At the HISS level, a Si vacancy with added 4 H near the interface of SiO2 on 4H-SiC(11-20) (2.3 Å into the 4H-SiC from interface 1) (remark: one site in one model; shallow levels aren't counted) shows a stable charge state across the 4H-SiC band gap of 0.00 e.